r2SCAN predicts that tetragonal In₂Al₃Sb₅ (I4̄m2) has a mean electron effective mass of 0.07 m_e.

PBEsol gives rhombohedral AuRhS₂ (R3̄m) a mean electron effective mass of 0.33 m_e.

r²SCAN+D3(BJ) gives trigonal RaAs₂O₆ (P3̄1m) a mean electron effective mass of 0.41 m_e.

HSE06 gives Y3Se2SF3 (R32) a mean electron effective mass of 0.32 m_e.

rev-vdW-DF2 predicts that tetragonal ScNaF₄ (P4/mmm) has a mean electron effective mass of 3.00 m_e.

PBEsol predicts that trigonal PbSi₅C₆ (P31m) (remark: doubtful) has a mean electron effective mass of 0.38 m_e.

rev-vdW-DF2 gives SrSn2Te3 (P-3m1) a mean electron effective mass of 0.17 m_e.

GLLB-SC predicts that tetragonal Mg₂SiGeAs₄ (I4̄) has a mean electron effective mass of 0.52 m_e.

LDA gives rhombohedral Sc₃In₃AlN₇ (R3m) a mean electron effective mass of 0.42 m_e.

AK13 gives Ca2ZnO3 (P-3m1) a mean electron effective mass of 0.59 m_e.

HSE12s predicts that monoclinic Sr₄Y₃Sc₅O₁₆ (Pm) has a mean electron effective mass of 0.76 m_e.

PBEsol predicts that monoclinic LuScO₄ (Cm) (remark: doubtful) has a mean electron effective mass of 4.27 m_e.

r2SCAN gives rhombohedral Rb₂CdSnCl₆ (R3̄) a mean electron effective mass of 0.39 m_e.

r2SCAN gives trigonal Cs₂Sn₂PSb (P3m1) a mean electron effective mass of 0.38 m_e.

r2SCAN gives rhombohedral Hg₃ZnSTe₃ (R3m) (remark: doubtful: the gap is so narrow that the bands may be inverted) a mean electron effective mass of 0.04 m_e.

mBJ gives Be2Mg2SeTe3 (P-4m2) a mean electron effective mass of 0.40 m_e.

MS2 predicts that monoclinic CsRbK₂Au₂P₂ (Pm) has a mean electron effective mass of 0.30 m_e.

PBEsol predicts that Zn3Ga2O6 (R3m) has a mean electron effective mass of 0.18 m_e.

r2SCAN predicts that tetragonal MgTl₂SnS₄ (I4̄2m) has a mean electron effective mass of 0.36 m_e.

r2SCAN predicts that orthorhombic Lu₂S₂Te (Immm) (remark: doubtful) has a mean electron effective mass of 0.35 m_e.

LDA gives cubic Hg₃PbS₄ (P4̄3m) a mean electron effective mass of 0.45 m_e.

r2SCAN predicts that tetragonal Ba₃BeN₂Se (P4/mmm) has a mean electron effective mass of 0.43 m_e.

PBEsol predicts that tetragonal Zn₂GeSiN₄ (I4̄) has a mean electron effective mass of 0.25 m_e.

PBEsol gives FrLaS2 (P63/mmc) a mean electron effective mass of 0.57 m_e.

r2SCAN predicts that monoclinic Al₂S₂Se (Cc) (remark: doubtful) has a mean electron effective mass of 0.31 m_e.

HSE06 predicts that InGa5AlAs7 (R3m) has a mean electron effective mass of 0.06 m_e.

mBJ gives Cu2HgSiSSe3 (Cm) a mean electron effective mass of 0.16 m_e.

LDA gives trigonal SrMgPCl (P3m1) a mean electron effective mass of 0.55 m_e.

r²SCAN+D3(BJ) gives YHgNS (R-3m) a mean electron effective mass of 0.18 m_e.

HSE06 gives RbK2NaCl4 (P2/m) a mean electron effective mass of 0.44 m_e.

LDA predicts that tetragonal CaSnTe₂ (P4/mmm) has a mean electron effective mass of 0.11 m_e.

PBEsol predicts that tetragonal Cs₂H₂S (I4/mmm) has a mean electron effective mass of 0.41 m_e.